Relaxed structures from a DFT study of the aqueous cleavage of the Ge-Ge bond of GeH2(GeH3)-GeH3 (a cluster model of germanium) by F⁻; 1 further explicit water

They can include metastable forms and fragments. Learned potentials proposed many of the starting structures.

The reactants' complex (1 F, 3 Ge, 10 H and 1 O atoms, charge -1, singlet), relaxed in B3LYP-D4 in a continuum of water:
15
pbc="F F F"
Ge 1.605 1.413 -1.021
Ge 1.236 -0.475 0.472
Ge -0.451 -1.963 -0.459
F -2.58 -0.237 2.312
O -2.059 1.663 0.782
H 2.207 0.929 -2.357
H 2.568 2.452 -0.407
H 0.269 2.121 -1.33
H 2.56 -1.25 0.662
H 0.796 0.032 1.863
H -1.697 -1.168 -0.898
H -0.893 -3.038 0.557
H 0.115 -2.684 -1.702
H -2.253 0.865 1.395
H -1.421 1.34 0.13

The products' complex (1 F, 3 Ge, 10 H and 1 O atoms, charge -1, singlet), relaxed in B3LYP-D4 in a continuum of water:
15
pbc="F F F"
Ge 0.114 -1.693 1.095
Ge 0.493 -1.11 -1.238
Ge -0.869 2.394 0.447
F -1.103 -2.408 -1.605
O 2.049 0.052 -0.98
H 0.273 -3.216 1.317
H -1.32 -1.325 1.543
H 1.092 -0.988 2.066
H -0.386 -0.03 -1.905
H 1.315 -2.037 -2.153
H -0.452 2.862 -0.958
H 0.316 1.688 1.125
H -2.052 1.419 0.335
H 1.817 0.776 -0.378
H -1.286 3.615 1.289

An intermediate (1 F, 3 Ge, 10 H and 1 O atoms, charge -1, singlet), relaxed in B3LYP-D4 in a continuum of water:
15
pbc="F F F"
Ge 1.381 -0.001 -0.404
Ge -0.943 0.624 -0.046
Ge -1.464 -1.92 -2.545
F -0.689 1.757 1.478
O 1.414 1.314 3.127
H 2.305 1.116 0.123
H 1.649 -0.218 -1.904
H 1.684 -1.302 0.361
H -1.598 1.702 -0.923
H -1.911 -0.342 0.647
H -2.8 -2.276 -1.721
H -0.517 -2.637 -1.462
H -1.319 -0.474 -1.787
H 0.65 1.477 2.531
H 2.159 1.181 2.522

An intermediate (1 F, 3 Ge, 10 H and 1 O atoms, charge -1, singlet), relaxed in B3LYP-D4 in a continuum of water:
15
pbc="F F F"
Ge 0.802 1.697 -0.057
Ge 0.507 0.205 -1.956
Ge -0.55 -1.57 2.05
F 2.11 0.551 -2.852
O -1.697 -0.451 -0.905
H 1.638 2.91 -0.516
H 1.556 0.978 1.076
H -0.555 2.194 0.472
H -0.463 0.612 -3.074
H 0.693 -1.306 -1.774
H -0.302 -0.533 3.245
H 0.973 -2.064 1.997
H -1.036 -2.757 3.011
H -1.45 -0.807 -0.001
H -2.227 0.34 -0.715
